First-principles data

ZrMoO2F6 (Amm2, orthorhombic)
functional: r2SCAN+U+rVV10
net moment: 0.00 μB per atom

CsInP (C2/m, monoclinic)
functional: r2SCAN meta-GGA
net moment: 0.00 μB per atom